DFT results

We ran DFT (LDA) on the (100) surface of NbVO4 in P-42_1m (4.7 Å thick film) and found that its net spin moment is 0.33 μB per atom. When AgSe3 in Im-3m is calculated with PET-OMAD-S (machine-learned potential), the GH is 19.33 GPa, the Young's modulus E in the Hill approximation is 53.19 GPa, the C11 is 133.4 GPa, the C12 is 40.12 GPa, the C44 is 9.70 GPa and the highest Γ-point phonon frequency of the simulation cell is 150.4 cm⁻¹. We ran PBE+D3(BJ) on a Hg substitutional on Ga (Hg_Ga) in GaInSe2 in P6_3mc (doped at 1 in 8, biaxially strained by -1.5% in the (0001) plane) and found that its a-axis length is 3.831 Å, its lattice parameter c is 16.40 Å, its mean dopant-site bond length (CN = 4) is 2.683 Å and its relative variation of the volume per atom is -1.273 %. When the (010) surface of GaCuSSe in Cc (3.8 Å thick film) is calculated with DFT-PBE, the valence band maximum below the vacuum level is 5.65 eV.